When NaSbTe2 (space group R-3m) (+1.2% uniaxial strain along [0001]) is calculated with PBE+D3(BJ) (remark: doubtful), the lowest optical phonon frequency at Γ (imaginary shown as negative) is 86.39 cm⁻¹.
We ran Stillinger-Weber (force field) on Zn3SSeTe (space group #156) and found that its C44 is 29.61 GPa, its Poisson's ratio (Voigt–Reuss–Hill average) is 0.324, its polycrystalline longitudinal sound velocity is 5.269 km s⁻¹, its polycrystalline shear wave velocity is 2.691 km s⁻¹ and its Debye temperature from elastic wave velocities is 311.6 K.
We ran DFT-PBEsol on CuNi2Ru2 (space group #12) (-2.4% (100) biaxial strain, out-of-plane dimension fixed) and found that its near-Fermi-level density of states (DOS, window half-width ≈ 0.2 eV) is 1.063 states/eV per atom, its strain-induced change in total energy is 27.76 meV atom⁻¹ and its half-trace of the in-plane stress tensor (compression negative) is -16.61 GPa.
Experiment gives InN (P63mc) a band gap of 0.7 eV (300 K, direct). When w-indium nitride is calculated with PBE0, the calculated band gap is 1.5 eV.
When Ga2CaH2 (space group #164) is calculated with DFT-PBEsol, the mean atomic volume is 14 Å^3/atom.
We ran DFT-HSE06 on Ga2ScPO7 (space group #8) (+1.5% [010] uniaxial strain) and found that its calculated band gap is 6.1 eV.
When In2Sc2YN5 (space group #166) is calculated with DFT-PBEsol, the B0 is 189 GPa.
When Al5Y2N7 (space group #166) is calculated with DFT (LDA), the mean atomic volume is 10 Å^3/atom.
We ran DFT-PBE on WHfLi2Se6 (space group #146) and found that its conduction-band effective mass is 0.83 m_0.
We ran MACE-MPA-0 (machine-learned potential) on Ti5SiC6 (space group P31m) and found that its C44 is 121.7 GPa, its Poisson's ratio (Voigt–Reuss–Hill average) is 0.295, its polycrystalline longitudinal sound velocity is 8.463 km s⁻¹, its polycrystalline shear wave velocity is 4.560 km s⁻¹ and its Debye temperature from elastic wave velocities is 665.6 K.
When FeRuZr3 (space group #176) is calculated with DFT-PBE, the magnetic moment is 0.0 Bohr magnetons per atom.
When BiScO2S (space group #107) is calculated with DFT-PBEsol (remark: without LO-TO splitting), the top zone-centre optical mode is 531 cm⁻¹.
When cubic perovskite PTO is calculated with HSEsol, the calculated band gap is 2.7 eV.
We ran DFT-r2SCAN on LaAlNb2O8 (space group C2) and found that its mh* (harmonic average over directions) is 1.573 m_0.
We ran PBE+U on Ru4GdSb12 (space group #204) and found that its max. atomic spin moment ms is 6.930 Bohr magnetons.
When Ta2AgLiO6 (space group #146) (-1.5% biaxial strain parallel to (0001)) is calculated with DFT-PBEsol, the mean atomic volume is 11 Å^3/atom.